Simulation summary

When the reaction O(surface) + 2 HF(g) → 2 F(surface) + H2O(g) on initially bare bixbyite In2O3(111) surface after replacement of 0.6 O/nm² with F (2 F per O replaced) (cell area 1.78 nm²) is calculated with RPBE//r2SCAN+rVV10 (remark: not checked against measurements), the coverage-averaged reaction energy, 0 → this coverage is -1.74 eV.

When anion-substituted WZ Zn0.67Mg0.33O ([S] = 2.08% of anions) (zero stress, one Zn32Mg16O47S special quasirandom structure (SQS), single-domain) is calculated with r2SCAN+rVV10 (remark: this method missed its lab check), the piezo coefficient d33 is 15.5 pm/V, the piezo coefficient d31 is -7.1 pm/V, the piezo coefficient d15 is -11.2 pm/V and the effective piezoelectric coefficient d33,f of a clamped film along c is 7.58 pm/V.

We ran transition-state theory on rev-vdW-DF2//r2SCAN+rVV10 on the reaction [C4H9S]* + Ru(EtCp)2 → EtCp* + [C4H9S]Ru(EtCp) (Ru(EtCp)2 = bis(ethylcyclopentadienyl)ruthenium) at a full inhibitor layer of butanethiol (bound by BuSH → C4H9S* + ½ H2; 5.9 per nm²), less one molecule per cell, on clean molybdenum (110) surface (lateral cell area 1.54 nm², under 10 Pa of gas) (remark: not checked against measurements; a structure isn't fully relaxed; from a constrained structure, not a true saddle; the final products' energy is unknown; with estimated vibrations) and found that its log10 of the net turnover frequency in s⁻¹ at 150 °C, neglecting competing reactions is -54.3, its log10 of the net turnover frequency in s⁻¹ at 250 °C, neglecting competing reactions is -44.3 and its log10 of the net turnover frequency in s⁻¹ at 350 °C, neglecting competing reactions is -37.4.

When the Vac_{Ga}–Ge_{Ga} complex in hexagonal GaN (charge -1, spin 1/2, about Cs symmetry, nucleus: N with 3 Ga at 1.85 to 1.86 Å, 3.49 Å from the atom with the most spin, mean of 2 alike) is calculated with PBEsol on HSE06 geometries, the ¹⁴N Fermi contact hyperfine constant is 5.88 MHz, the axial part b of the ¹⁴N hyperfine interaction (A∥ = a_iso + 2b) is 4.76 MHz, the ¹⁴N nuclear quadrupole coupling constant is -1.63 MHz and the integrated spin magnetization in the atom's Voronoi volume is 0.104 electrons.

We ran DD-PBE0 on HSE06 geometries on Cr on Si's site in 4H-SiC (P63mc) (4H polytype, charge -1, spin 3/2, on the quasi-cubic site of Si, about Cs symmetry, nucleus: C with 3 Si at 1.83 to 1.86 Å and 1 Cr at 2.00 Å, 2.0 Å from the atom with the most spin, mean of 2 alike) and found that its ¹³C Fermi contact term a is -13.3 MHz, its dipolar ¹³C hyperfine coupling constant T (A∥ = a_iso + 2T) is -1.10 MHz and its integrated spin magnetization in the atom's Voronoi volume is -0.021 electrons.

When an N atom (in a molecule with no bond to the surface; bonded to H and 2 C; accepting an H bond from O) of intact adsorbed HNMe2 on amorphous SiO2 with 4.1 OH groups/nm² (adsorbate coverage of 0.69 per nm²) is calculated with HSE06 ΔSCF on r2SCAN+rVV10 geometries (remark: its lab check passed, but had no case like this; one small patch, and a learned potential made the glass; the surface is metastable, as it has a lower form; at best metastable, as a reacted form is lower), the binding energy E_b of the nitrogen 1s level with respect to the vacuum level of the surface without adsorbates (calibrated to one measured line) is 405.92 eV.

We ran ωB97X-D3(BJ) on gaseous SnH2Br⁻ (singlet, anion of: bromodihydridotin) and found that its Sn Hirshfeld charge is -0.18 e, its Hirshfeld charge per H atom is -0.18 e and its Br Hirshfeld charge is -0.45 e.

We ran r2SCAN + defect scattering theory on copper-site vanadium in tetragonal CuAl2 (I4/mcm) (remark: not checked against measurements; it's magnetic in only some functionals) and found that its Tr(Δρ_0)/(3c) (c → 0) is 14.2 μΩ cm per at.%, its specific residual resistivity along the a axis (dilute limit) is 14.3 μΩ cm per at.% and its c-axis residual resistivity per atomic percent in the dilute limit is 14.0 μΩ cm per at.%.